Simulation summary

1. α-cristobalite SiO2(101) surface with a single-silanol density of 4.9 nm⁻², reaction O-Sb(NMe2)2* + H → O-Sb(NMe2)(NMeCH2)* + H2 (hydrogen abstraction by a radical; following O-H* + Sb(NMe2)3 → O-Sb(NMe2)2* + HNMe2; the grafted Sb is bonded to one O of the surface), surface supercell of 1.63 nm²: r2SCAN+rVV10 H-H distance at the transition state (a bond that the reaction forms) 1.12 Å, C-H distance at the transition state (a bond that the reaction breaks) 1.23 Å, lower bound on the transition state's imaginary frequency 766 cm-1